Calculated properties

With DD-PBE0 on HSE06 geometries, we obtain for Be on Ga's site next to a vacancy of N in wurtzite GaN (P63mc) (charge +1, spin 1/2, about C3v symmetry, nucleus: Be with 3 N at 1.71 Å, part of the defect, 3.71 Å from the atom with the most spin) (remark: this charge is never the stable one) an isotropic ⁹Be hyperfine coupling a of 0.26 MHz, an axial ⁹Be hyperfine coupling b (A∥ = a + 2b) of -0.30 MHz, a quadrupole coupling eQVzz/h of ⁹Be of 2.13 MHz and a net spin on the atom (in its Voronoi cell) of 0.033 electrons.